Simulation summary

antipolar orthorhombic (Pbca) ZrO2 with Gd on 6.25% of the cation sites and compensating vacancies on 1.56% of the O sites, clamped to the polar phase's (111) plane at -1% biaxial strain, in its own lowest orientation, one quasi-random Zr30Gd2O63 cell by r2SCAN+rVV10 → CN_eff(Gd) 6.4, average first-shell bond length of Gd 2.285 Å, CN_eff(Zr) 6.7, average first-shell bond length of Zr 2.142 Å, CN_eff(O) 3.4, average first-shell bond length of O 2.145 Å